Simulation summary

PBEsol on HSE06 geometries predicts that substitutional gold in C (carbon) (space group Fd-3m) (charge 0, spin 3/2, about Td symmetry, nucleus: C with 4 C at 1.49 to 1.56 Å, 2.59 Å from the atom with the most spin, mean of 12 alike) has an isotropic HFCC for ¹³C of -2.21 MHz, a b(¹³C) (where A∥ = a + 2b) of 0.62 MHz and a spin-up minus spin-down electron count in the atom's Voronoi cell of 0.017 electrons. r²SCAN+rVV10 with HSE06 band edges + a hydrogenic model with r²SCAN's band mass predicts that a substitutional cadmium impurity at the arsenic site in alpha-diarsenic tritelluride (Wyckoff 4i, first shell of 6 Te, mean neighbour distance 2.87 Å, at the chemical-potential limit most favourable to the defect (Cd: -1.03 eV, As: -0.02 eV, zero = pure element)) (remark: not checked against measurements) has an E_form at the VBM (q = 0) of 0.89 eV. ωB97M-V/SMD//B3LYP-D4 predicts that Si–O bond cleavage in Si(OSiH3)2(OH)-OH (a cluster model of SiO2) by H2PO4⁻ in aqueous solution (associative pathway, 3 additional explicit waters, etchant concentration 1 mol/L) (remark: this method missed its lab check) has a ΔEel(separated reactants → reactant complex) of -51.5 kJ mol⁻¹, an electronic energy of the first transition state (Si-O bond formation) relative to the separated reactants of -41.2 kJ mol⁻¹, a ΔEel (separated reactants → INT1 adduct) of -43.3 kJ mol⁻¹, a second-step (H transfer) transition-state electronic energy relative to the reactants at infinite separation of -16.1 kJ mol⁻¹, an electronic energy of the addition intermediate Int2 relative to the separated-reactant asymptote of -30.1 kJ mol⁻¹ and a TS3 electronic energy (Si-O bond breaks, vs. free reactants) of -27.1 kJ mol⁻¹. r²SCAN with a full core hole gives an O atom (neighbours Zn at 1.90 Å (which has 4 O), Zn at 1.91 Å (4 O), Zn at 1.93 Å (4 O)) in amorphous Ga-Zn oxide (Ga:Zn = 1:1) (defect-free, quenched sample 6, 1 eV broadening, energy scale calibrated to ZnO's measured peak) (remark: such values missed their lab check; a learned potential made the glass) an energy of the 5th of 5 peaks in the oxygen K-edge X-ray absorption spectrum of 546.1 eV.